PuFe2Si2 (I4/mmm)
functional: r2SCAN
remark: not the ground state; doubtful: it relaxed to a cell whose proportions differ from the given one's by over 8%
volume: 15.8 Å³ per atom

La3Ga4 (Immm)
functional: HSE06
volume: 26.5 Å³ per atom